DFT results

crystal  space group  system  functional  remark  highest optical phonon frequency at Γ [cm-1]
Zr6N  P-31m  -  PBEsol  without LO-TO splitting  507
CdI2-type nickel(IV) oxide  -  +4.5% shear strain between [11-20] and [0001]  LDA  doubtful: it relaxed to a cell whose proportions differ from the given one's by over 8%; without LO-TO splitting  667
RbTlI2O6  Pm  -  r2SCAN  without LO-TO splitting  796
KLaTi2O6  C2/m  +2% uniaxial strain along [010]  r2SCAN  without LO-TO splitting  839